DFT-PBEsol predicts that HgIn2O4 (Fd-3m) has a calculated smallest direct gap of 0.308 eV.